Computed values

the scandium cobalt germanide Sc2Co3Ge5 (Cmc21) was studied in r2SCAN with the coupling to phonons, where its Sommerfeld constant γ from r2SCAN equals 15.85 mJ/(mol K²).